formula, symmetry, system, functional, remark, anharmonic fundamental wavenumber without mode coupling [1/cm], anharmonic v = 0 → 2 transition wavenumber [1/cm], anharmonic fundamental frequency with H replaced by D [1/cm], ν(H)/ν(D) (anharmonic), relative anharmonic correction to the harmonic frequency [%]
alpha-quartz silica, "P3_221, #154", "(V_{O}–H_{i}) defect complex, charge +1, C1 symmetry, local vibrational mode: the highest of 2 found about its light atoms, mainly a stretch of Si-H", r2SCAN, further local modes may be missing, 2248, 4435, 1630, 1.379, -2.7
c-silicon, -, "(Pt_{Si}–H_{i}) defect complex, charge 0, Cs symmetry, local vibrational mode: the highest of 3, mainly a stretch of Pt-H", r2SCAN, -, 1890, 3679, 1360, 1.389, -5.0